{"compound": "amorphous Ga2O3", "system": "O atom (bonded to 3 Ga; 2.26 Å from the defect) at interstitial H (charge +1; as a hydroxyl; nearest metals Ga at 2.3 Å, Ga at 2.3 Å, Ga at 2.8 Å, Ga at 2.8 Å and Ga at 3.2 Å)", "method": "DFT-r2SCAN", "remark": "such values missed their lab check; a learned potential made the glass", "C_Q(¹⁷O) [MHz]": 3.61, "asymmetry parameter of the nuclear quadrupole interaction": 0.60}
{"compound": "low quartz (silicon(IV) oxide)", "system": "As–O complex (As_Si–O_i), charge 0, spin 1/2, about C1 symmetry, nucleus: Si with 4 O at 1.61 to 1.62 Å, 3.02 Å from the atom with the most spin", "method": "DD-PBE0 on HSE06 geometries", "Voronoi atomic spin population ρ [electrons]": 0.000}
{"compound": "amorphous WO3 with an OH density of 4.1 nm⁻², as a model of native W oxide", "system": "reaction [C5H13O2Si]* + Ru(tmm)(CO)3 → [C5H13O2Si]Ru(tmm)(CO)2* + CO (Ru(tmm)(CO)3 = tricarbonyl(trimethylenemethane)ruthenium) at a full inhibitor layer of trimethoxy(propyl)silane (bound by Si(nPr)(OMe)3 + H* → SiC5H13O2* + CH4O; 2.0 per nm²), surface cell area 1.46 nm², p = 10 Pa", "method": "transition-state theory on rev-vdW-DF2//r²SCAN+rVV10", "remark": "not checked against measurements; an unconfirmed saddle; one patch of a glass that a learned potential made; with estimated vibrations", "lg(r_net / s⁻¹) per site, competing pathways excluded, T = 150 °C": -20.4, "lg(r_net / s⁻¹) per site, competing pathways excluded, T = 250 °C": -16.6, "lg(r_net / s⁻¹) per site, competing pathways excluded, T = 350 °C": -14.0}
{"compound": "amorphous InGaZnO4 with 6.9 OH per nm²", "system": "reaction [C6H6N]* + MoO2Cl2 → Cl* + [C6H6N]MoO2Cl at a full inhibitor layer of aniline (bound by aniline + OH* → C6H6N* + H2O; 4.3 per nm²), less one molecule per cell,, 1.16 nm² cell", "method": "rev-vdW-DF2//r²SCAN+rVV10", "remark": "not checked against measurements; in the adsorbed product the ligand only bridges to the surface; one patch of a glass that a learned potential made; the slab has a lower form", "reaction energy to the adsorbed products, relative to the separated reactants [eV]": -0.22}
{"compound": "amorphous HfO2 with 6.7 OH per nm²", "system": "reaction O-H* + O-Hf(NEtMe)3* → (O)2Hf(NEtMe)2* + HNEtMe (later ligand exchange; following O-H* + Hf(NEtMe)4 → O-Hf(NEtMe)3* + HNEtMe; the grafted Hf is bonded to two O and one OH of the surface), 1.19 nm² cell", "method": "ωB97M-V//r²SCAN+rVV10", "remark": "r2SCAN+rVV10 missed its lab check on barriers; one patch of a glass that a learned potential made; other bonds change too", "overall reaction barrier, maximum energy rise from any state to a subsequent state, including product desorption [eV]": 1.16}
{"compound": "2H-tungsten(IV) selenide", "system": "Sn-for-Se substitution (Sn_Se), using elemental reference phases for the atomic chemical potentials", "method": "rev-vdW-DF2 with HSE06 band edges", "remark": "not checked against measurements", "defect formation energy at mid-gap [eV]": 2.95, "favored charge state for the Fermi level at the gap center [e]": -1}
{"compound": "niobium monophosphide", "space_group": "I4_1md, #109", "system": "freestanding 1.17-nm-thick (100)-oriented thin film, at 300 K, for charge transport in the [010] direction in a slab of 7 atomic planes", "method": "DFT-r2SCAN", "remark": "not checked against measurements; magnetic here, unlike the bulk, perhaps spuriously; functionals differ widely on its moments", "ballistic-limit G/W [G₀/nm]": 3.98, "ballistic conductance per unit area [×10¹⁵ S/m²]": 0.263, "Sharvin conductance per unit area relative to the bulk value": 4.36, "bulk-normalized conductivity (CRTA, same τ as bulk)": 2.05, "G↑/(G↑ + G↓) in the ballistic limit (↑ = majority spin) [%]": 55}
{"compound": "amorphous In-Ga-Zn oxide (In:Ga:Zn = 1:3:6)", "system": "Zn atom (bonded to 4 O at 1.91 to 2.11 Å), defect-free, quenched sample 2", "method": "LAK on r²SCAN geometries", "remark": "such values missed their lab check; a learned potential made the glass; the sign means little, as η is near 1", "nuclear quadrupole coupling constant C_Q of ⁶⁷Zn [MHz]": 18.8}
{"compound": "bare monoclinic ZrO2(-111)", "system": "Cl atom (bonded to Si, and to Zr of the surface) of intact adsorbed SiMe3Cl, coverage 0.75 per nm²", "method": "PBEsol ΔSCF on r²SCAN+rVV10 geometries", "remark": "its lab check passed, but had no case like this; at best metastable, as a reacted form is lower", "Cl 2p3/2 binding energy (referenced to the vacuum level of the adsorbate-free surface, calibrated to one measured line) [eV]": 205.24}
{"compound": "elementary step cyclo[CCH(O)CH2CHCHCH]* + O* -> cyclo[CCH(O)CHCHCHCH]* + OH* on the Ru(10-11) surface", "method": "optB88-vdW//rev-vdW-DF2", "remark": "not checked against measurements", "ΔE_rxn (species adsorbed separately) [eV]": 0.15}
{"compound": "polar orthorhombic (Pca21) ZrO2 with Ga on 6.25% of the cation sites and F on 3.12% of the anion sites", "system": "stress-free, one quasi-random Zr30Ga2O62F2 cell, uniform polarization reversal with oxygen crossing the cation planes, through Pbcm", "method": "DFT-PBEsol", "remark": "not checked against measurements", "energy barrier for polarization reversal [meV per formula unit]": 121.8, "ΔE between final and initial polarization states, E_final − E_initial, with dopants kept on their original sites [meV per formula unit]": 0.3, "Psp (half the switching charge along c) [μC cm⁻²]": 70.1}
{"compound": "clean (110) surface of RuAl", "system": "intact adsorbed Zr(NMe2)4, θ = 1.00 nm⁻²", "method": "r²SCAN on r²SCAN+rVV10 geometries", "work function Φ of the adsorbate/substrate system [eV]": 3.49}
{"compound": "O-site Cl dopant in amorphous InGaZnO (In/Ga/Zn = 1/1/2)", "system": "Fermi level at Ec, reference states 1/2 Cl2 and 1/2 O2, first shell of the O site before defect formation: Ga 1.90 Å, Zn 2.08 Å, In 2.09 Å, Zn 2.25 Å", "method": "HSE06 (relaxed in HSE06)", "remark": "a learned potential made the glass; not checked against measurements; one site in one model; includes a lasting rearrangement of the glass", "formation energy at charge -1 [eV]": 2.61}
{"compound": "nickel", "space_group": "Fm-3m, #225", "system": "interstitial F atom (F_i), ground-state configuration along the migration path", "method": "DFT-PBEsol", "remark": "the same calculation in RPBE missed its lab check", "elastic dipole P, with Pij = P δij (positive for expansion of the host) [eV]": 20.4}
{"compound": "reaction NiCl* → Ni* + Cl* on Al/Ni-terminated NiAl(110) precovered with 7.5 AlCl per nm²", "system": "0.94 nm² surface supercell", "method": "harmonic transition-state theory on RPBE//rev-vdW-DF2", "remark": "the layer rearranges into a higher form than its reference, and a lower one may exist; the barrier may be far too high, as the top wasn't joined to the reactant; no saddle, as the path falls straight to the products", "log10 k_fwd (s⁻¹) at 200 °C": 4.0, "log10 k_fwd (s⁻¹) at 300 °C": 5.4, "log10 k_fwd (s⁻¹) at 400 °C": 6.4}
{"compound": "Rh(111) with an adatom", "system": "reaction Rh(hfac)2* + Hhfac(g) → Rh(hfac)3* + 0.5 H2(g) at the added Rh atom (originally bonded to 3 Rh), 1.55 nm² cell", "method": "RPBE//r²SCAN+rVV10", "remark": "not checked against measurements; a state may be metastable; crowded by its periodic images; its electronic state is in doubt; r2SCAN+rVV10's magnetism here may be an artefact", "ligand uptake energy (negative = exothermic) [eV]": 0.97}